Simulation summary

crystal & functional & energy from the start [eV] \\
\hline
Si: silicon with 1 C, 1 O, 1 Si and 1 H added, structure 986045 & PBEsol & -1.81 \\